Ca$_{3}$Mg$_{4}$ [P6$_{3}$/m, No. 176] by r2SCAN => absorption cross section per particle volume (C$_{abs}$/V) for a small sphere immersed in water, 400 to 700 nm 39 μm²/μm³, absorption cross section per particle volume (C$_{abs}$/V) for a small sphere immersed in water, 700 to 1350 nm 2.8 μm²/μm³
K$_{2}$PtNpO$_{6}$ [I4/mmm, No. 139] by r2SCAN => absorption cross section per particle volume (C$_{abs}$/V) for a small sphere immersed in water, 400 to 700 nm 19 μm²/μm³, absorption cross section per particle volume (C$_{abs}$/V) for a small sphere immersed in water, 700 to 1350 nm 9.7 μm²/μm³
Y$_{2}$NiRu [Amm2, No. 38] by r2SCAN => absorption cross section per particle volume (C$_{abs}$/V) for a small sphere immersed in water, 400 to 700 nm 14 μm²/μm³, absorption cross section per particle volume (C$_{abs}$/V) for a small sphere immersed in water, 700 to 1350 nm 4.4 μm²/μm³
MgAg4Ga2 [I4/mmm] by r2SCAN => absorption cross section per particle volume (C$_{abs}$/V) for a small sphere immersed in water, 400 to 700 nm 11 μm²/μm³, absorption cross section per particle volume (C$_{abs}$/V) for a small sphere immersed in water, 700 to 1350 nm 2.2 μm²/μm³
Fe2MnGe [Fm-3m] by r2SCAN => absorption cross section per particle volume (C$_{abs}$/V) for a small sphere immersed in water, 400 to 700 nm 14 μm²/μm³, absorption cross section per particle volume (C$_{abs}$/V) for a small sphere immersed in water, 700 to 1350 nm 4.0 μm²/μm³
ordered W$_{0.5}$Mo$_{0.5}$ [Cmmm, No. 65] by r2SCAN => absorption cross section per particle volume (C$_{abs}$/V) for a small sphere immersed in water, 400 to 700 nm 9.5 μm²/μm³, absorption cross section per particle volume (C$_{abs}$/V) for a small sphere immersed in water, 700 to 1350 nm 5.1 μm²/μm³
PtSi [R$\bar{3}$m, No. 166] by r2SCAN => absorption cross section per particle volume (C$_{abs}$/V) for a small sphere immersed in water, 400 to 700 nm 23 μm²/μm³, absorption cross section per particle volume (C$_{abs}$/V) for a small sphere immersed in water, 700 to 1350 nm 4.0 μm²/μm³
Sc$_{2}$InO [Cmcm, No. 63] by r2SCAN => absorption cross section per particle volume (C$_{abs}$/V) for a small sphere immersed in water, 400 to 700 nm 18 μm²/μm³, absorption cross section per particle volume (C$_{abs}$/V) for a small sphere immersed in water, 700 to 1350 nm 6.3 μm²/μm³
LuNiSi$_{2}$ [Cmcm, No. 63] by r2SCAN => absorption cross section per particle volume (C$_{abs}$/V) for a small sphere immersed in water, 400 to 700 nm 14 μm²/μm³, absorption cross section per particle volume (C$_{abs}$/V) for a small sphere immersed in water, 700 to 1350 nm 7.9 μm²/μm³
ordered Hf$_{0.5}$Ti$_{0.5}$Rh [Cmcm, No. 63] by r2SCAN => absorption cross section per particle volume (C$_{abs}$/V) for a small sphere immersed in water, 400 to 700 nm 14 μm²/μm³, absorption cross section per particle volume (C$_{abs}$/V) for a small sphere immersed in water, 700 to 1350 nm 5.5 μm²/μm³
K$_{2}$Pd$_{3}$As [R$\bar{3}$m, No. 166] by r2SCAN => absorption cross section per particle volume (C$_{abs}$/V) for a small sphere immersed in water, 400 to 700 nm 17 μm²/μm³, absorption cross section per particle volume (C$_{abs}$/V) for a small sphere immersed in water, 700 to 1350 nm 11 μm²/μm³
Mn$_{3}$Al [Fm$\bar{3}$m, No. 225] by r2SCAN => absorption cross section per particle volume (C$_{abs}$/V) for a small sphere immersed in water, 400 to 700 nm 15 μm²/μm³, absorption cross section per particle volume (C$_{abs}$/V) for a small sphere immersed in water, 700 to 1350 nm 8.9 μm²/μm³
LuAgPb [P$\bar{6}$2m, No. 189] by r2SCAN => absorption cross section per particle volume (C$_{abs}$/V) for a small sphere immersed in water, 400 to 700 nm 10 μm²/μm³, absorption cross section per particle volume (C$_{abs}$/V) for a small sphere immersed in water, 700 to 1350 nm 3.5 μm²/μm³
MoPd$_{6}$Cu [P4/mmm, No. 123] by r2SCAN => absorption cross section per particle volume (C$_{abs}$/V) for a small sphere immersed in water, 400 to 700 nm 9.3 μm²/μm³, absorption cross section per particle volume (C$_{abs}$/V) for a small sphere immersed in water, 700 to 1350 nm 2.2 μm²/μm³
Ni$_{3}$Bi$_{4}$ [C2/m, No. 12] by r2SCAN => absorption cross section per particle volume (C$_{abs}$/V) for a small sphere immersed in water, 400 to 700 nm 14 μm²/μm³, absorption cross section per particle volume (C$_{abs}$/V) for a small sphere immersed in water, 700 to 1350 nm 3.8 μm²/μm³
Zr3Ti [Pmmn] by r2SCAN => absorption cross section per particle volume (C$_{abs}$/V) for a small sphere immersed in water, 400 to 700 nm 12 μm²/μm³, absorption cross section per particle volume (C$_{abs}$/V) for a small sphere immersed in water, 700 to 1350 nm 3.7 μm²/μm³